DFT-PBEsol gives Au2CaSnS3Te (Cm) (remark: without LO-TO splitting) a top optical phonon of 352 cm-1.
DFT-PBEsol gives trigonal SrZrF<sub>6</sub> (P312) (remark: without LO-TO splitting) a top optical phonon of 591 cm-1.
r²SCAN+D3(BJ) gives trigonal TlBiCl<sub>6</sub> (P312) (lattice parameters set to InBiCl<sub>6</sub> values) (remark: without LO-TO splitting) a top optical phonon of 252 cm-1.
DFT (r2SCAN) predicts that tetragonal Cd<sub>4</sub>PbS<sub>5</sub> (I4/mmm) (remark: without LO-TO splitting) has a top optical phonon of 278 cm-1.
r²SCAN+D3(BJ) predicts that orthorhombic TiS<sub>3</sub> (Cmcm) (remark: without LO-TO splitting) has a top optical phonon of 572 cm-1. As measured, TiS3 (P21/m) has a highest zone-centre phonon of 559 cm⁻¹ (Ag diatomic S-S stretch, Raman).
DFT-PBEsol predicts that trigonal ordered HgSe<sub>0.25</sub>Te<sub>0.75</sub> (P3m1) (lattice parameters set to Hg<sub>4</sub>STe<sub>3</sub> values) (remark: without LO-TO splitting) has a top optical phonon of 166 cm-1.
hybrid DFT (HSE06) gives tetragonal Al<sub>2</sub>GeS (I-42d) (-1.5% biaxial strain in (110), no Poisson relaxation) (remark: without LO-TO splitting) a top optical phonon of 411 cm-1.
PET-OMat-S (machine-learned potential) gives tetragonal Co<sub>3</sub>SiAl<sub>2</sub> (P4/mmm) (remark: without LO-TO splitting) a top optical phonon of 378 cm-1.
DFT (r2SCAN) predicts that Ag2ZnSiSe2S2 (C2) (remark: without LO-TO splitting) has a top optical phonon of 486 cm-1.
hybrid DFT (HSE06) gives tetragonal Ag<sub>5</sub>Cu<sub>3</sub> (P4/mmm) (remark: without LO-TO splitting) a top optical phonon of 207 cm-1.
hybrid DFT (HSE06) predicts that tetragonal Ir<sub>2</sub>InPb (P4/mmm) (lattice parameters set to Ir<sub>2</sub>InGa values) (remark: without LO-TO splitting) has a top optical phonon of 237 cm-1.
DFT (r2SCAN) predicts that orthorhombic Mg<sub>3</sub>STe<sub>2</sub> (Imm2) (remark: without LO-TO splitting) has a top optical phonon of 326 cm-1.
DFT-PBEsol predicts that rhombohedral Ga<sub>2</sub>AlBN<sub>4</sub> (R3m) (remark: without LO-TO splitting) has a top optical phonon of 1118 cm-1.
SevenNet-0 (machine-learned potential) gives monoclinic Ga<sub>3</sub>AlN<sub>3</sub>As (Pm) ((001) biaxial strain, ε = -2.4%) (remark: doubtful: it relaxed to a cell whose proportions differ from the given one's by over 8%; without LO-TO splitting) a top optical phonon of 686 cm-1.
MACE-MPA-0 (machine-learned potential) predicts that ZrTiZn4 (F-43m) (remark: without LO-TO splitting) has a top optical phonon of 231 cm-1.
hybrid DFT (HSE06) predicts that orthorhombic ZnHfO<sub>3</sub> (Amm2) (remark: doubtful: two programs disagree under PBEsol; without LO-TO splitting) has a top optical phonon of 800 cm-1.